r2SCAN on r2SCAN+rVV10 geometries predicts that a surface C atom (bonded to H and 3 Si; level with the adsorbate-free surface's top heavy atom) beside reacted HBr (split into Br (on Si) and H (on C)) on bare 4H-SiC(11-20) (coverage 0.93 per nm²) (remark: other products may be lower) has a Bader charge on C in the ground state of -2.16 e and a Bader atomic charge q(C) in the core-hole final state, hole charge counted of -2.08 e.